Calculated properties

We ran r2SCAN with semicore states on a Ga atom (bonded to 4 O at 1.82 to 1.90 Å) in amorphous InGaZnO4 generated with a cooling rate of 3 K/ps (pristine, quenched model 2) (remark: such values missed their lab check; a learned potential made the glass; the sign means little, as η is near 1) and found that its quadrupole coupling C_Q of ⁷¹Ga is -19.1 MHz.